crystal  symmetry  theory  result
NaMo3Se3  P63/mmc  HSE  calculated band-gap energy 0.00 eV
MgBeC  P63/mmc  HSE  calculated E_g (direct) 2.52 eV
CsKAgNbS4  Fdd2  r²SCAN+rVV10  ΔH_f -1.19 eV/atom
Ta4InB4  Immm  r²SCAN  atomic volume 12.8 Å³/atom